Computed values

A surface Hf atom (bonded to 6 O, and to O of the adsorbate; 1.6 Å below the adsorbate-free surface's top heavy atom; one of 2 alike) beside intact adsorbed SO2 on hydroxylated monoclinic HfO₂(1̄11) surface (2.3 terminal OH/nm², 2.3 bridging OH/nm²) (coverage 0.76 per nm²) was studied in HSE06 ΔSCF on r2SCAN+rVV10 geometries (remark: its lab check passed, but had no case like this; less sure for a transition metal in a compound), where its Hf 4f7/2 core-level shift with respect to the substrate line equals 0.34 eV.